First-principles data

With DD-r2SCAN + one-dimensional multiphonon theory with HSE06 coupling, we obtain for an interstitial gold atom in wurtzite GaN (total spin moment of 0 μB in the +1 charge state and 1 μB in the 0 charge state, with a metastable structure in the +1 charge state) (remark: one vibration describes it poorly; other routes probably dominate; such values missed their lab check badly, and real capture can be far faster) a direct multiphonon electron capture cross-section at room temperature, charge state +1 of 2.3e-14 cm².